Calculated properties

DD-r²SCAN run on β-Si3N4 in P63/m, interstitial Fe, net spin 2 μB at charge 0 and 3 μB at charge -1, in a metastable form at charge -1 (remark: such values missed their lab check) finished: vertical photoionization energy for electron emission from charge state -1 = 2.91 eV, E_em for hole capture at q = -1 (vertical, if radiative) = 4.04 eV
HSE06 hybrid DFT run on hexagonal La2O3 in P-3m1, vacancy of O, on the O site with 6 La neighbours at a mean 2.73 Å, net spin 0 μB at charge 0 and 1 μB at charge -1 (remark: one charge is never the lowest (negative U); such energies were too low in their lab check) finished: vertical photoionization energy for electron emission from charge state -1 = 1.18 eV
HISS run on diamond cubic Si, N–vacancy pair (v_Si–N_Si), M_tot = 1 μ_B at q = 0, M_tot = 0 μ_B at q = -1 (remark: the spin is unsure; such values missed their lab check) finished: vertical photoionization energy for electron emission from charge state -1 = 0.67 eV, E_em for hole capture at q = -1 (vertical, if radiative) = 0.75 eV, optical ionization energy (vertical) for hole detrapping from charge 0 = 1.39 eV
r2SCAN meta-GGA run on ZnGaInO4 in P2/m, No. 10, W at the Ga position (W_Ga), cation-ordered structure, total magnetic moment 0 μB for q = +3 and 1 μB for q = +2 (remark: such energies were too low in their lab check) finished: vertical photoionization energy for electron emission from charge state +2 = 1.29 eV, E_em for hole capture at q = +2 (vertical, if radiative) = 0.50 eV
HISS run on monoclinic HfO2, S at the O position (S_O), at the O site with 3 Hf neighbors (average distance 2.08 Å), spin moment 1 μB in the +3 charge state and 0 μB in the +2 charge state (remark: it has rearranged away from the named sites; one charge is never the lowest (negative U); the host also self-traps holes; such values missed their lab check) finished: optical ionization energy (vertical) for hole detrapping from charge +3 = 3.03 eV
HSE06 hybrid DFT run on beta-Ga2O3 in C2/m, No. 12, As at the O position (As_O), at the O site with 4 Ga neighbors (average distance 2.01 Å), spin moment 0 μB in the +5 charge state and 1 μB in the +4 charge state (remark: it has rearranged away from the named sites; the same atoms are lower as another defect; one charge is never the lowest (negative U); an unsure charge correction; such energies were too low in their lab check) finished: vertical photoionization energy for electron emission from charge state +4 = 3.73 eV
r2SCAN meta-GGA run on ordered Hf0.5Zr0.5O2 in Pc, No. 7, Y at the Hf position (Y_Hf), overall spin moment 2 μB when the defect charge is +1, 1 μB when it is 0, metastable arrangement when it is 0 (remark: the same atoms are lower as another defect; one charge would lose its carrier to a band; the host also self-traps holes; such energies were too low in their lab check) finished: optical ionization energy (vertical) for hole detrapping from charge +1 = 0.73 eV
r2SCAN meta-GGA run on α-Al2O3, Os at the Al position (Os_Al), overall spin moment 1 μB when the defect charge is -4, 2 μB when it is -5, metastable arrangement when it is -4 (remark: one charge is never the lowest (negative U); the same atoms are lower as another defect; an unsure charge correction; such energies were too low in their lab check) finished: vertical photoionization energy for electron emission from charge state -5 = 3.03 eV, E_em for hole capture at q = -5 (vertical, if radiative) = 4.12 eV
HSE06 hybrid DFT run on bixbyite In2O3 in Ia-3, vacancy of In, on the In site with 6 O neighbours at a mean 2.18 Å, net spin 1 μB at charge -2 and 0 μB at charge -3, in a metastable form at charge -2 (remark: one charge is never the lowest (negative U); such energies were too low in their lab check) finished: vertical photoionization energy for electron emission from charge state -3 = 1.73 eV
r2SCAN meta-GGA run on wurtzite GaN in P63mc, Si on N's site, net spin 1 μB at charge +2 and 2 μB at charge +1, in a metastable form at charge +1 (remark: it has rearranged away from the named sites; one charge is never the lowest (negative U); the same atoms are lower as another defect; a lower electronic state was found; such energies were too low in their lab check) finished: vertical photoionization energy for electron emission from charge state +1 = 1.19 eV, E_em for hole capture at q = +1 (vertical, if radiative) = 1.17 eV
HSE06 hybrid DFT run on α-quartz SiO2 in P3221, Ir on Si's site, net spin 2 μB at charge -3 and 1 μB at charge -4 (remark: the spin is unsure; an unsure charge correction; such energies were too low in their lab check) finished: vertical photoionization energy for electron emission from charge state -4 = 1.37 eV, E_em for hole capture at q = -4 (vertical, if radiative) = 6.45 eV
HSE06 hybrid DFT run on cubic GaAs, missing As atom (v_As), M_tot = 0 μ_B at q = +1, M_tot = 1 μ_B at q = 0 (remark: one charge is never the lowest (negative U); such energies were too low in their lab check) finished: vertical photoionization energy for electron emission from charge state 0 = 0.83 eV, E_em for hole capture at q = 0 (vertical, if radiative) = 0.52 eV
HSE06 hybrid DFT run on zinc-blende Si0.5Ge0.5, B interstitial (B_i), ordered compound, not a random alloy, M_tot(q = 0) = 1 μB, M_tot(q = -1) = 0 μB, q = -1 in a local, not global, energy minimum (remark: one charge is never the lowest (negative U); a lower electronic state was found; such energies were too low in their lab check) finished: vertical photoionization energy for electron emission from charge state -1 = 0.44 eV, E_em for hole capture at q = -1 (vertical, if radiative) = 0.65 eV
r2SCAN meta-GGA run on 4H-SiC in P63mc, Cr on Si's site, on the quasi-cubic site of Si, net spin 3 μB at charge -1 and 4 μB at charge -2 (remark: one charge would lose its carrier to a band; such energies were too low in their lab check) finished: vertical photoionization energy for electron emission from charge state -2 = 0.14 eV, E_em for hole capture at q = -2 (vertical, if radiative) = 2.47 eV
r2SCAN meta-GGA run on wurtzite AlN in P63mc, vacancy of N, net spin 0 μB at charge -1 and 1 μB at charge -2 (remark: the spin is unsure; a lower electronic state was found; such energies were too low in their lab check) finished: vertical photoionization energy for electron emission from charge state -2 = 1.28 eV, E_em for hole capture at q = -2 (vertical, if radiative) = 3.62 eV
HSE06 hybrid DFT run on monoclinic ZrO2 in P21/c, No. 14, Al at the Zr position (Al_Zr), M_tot = 2 μ_B at q = +1, M_tot = 1 μ_B at q = 0 (remark: the same atoms are lower as another defect; the host also self-traps holes; such energies were too low in their lab check) finished: optical ionization energy (vertical) for hole detrapping from charge +1 = 1.75 eV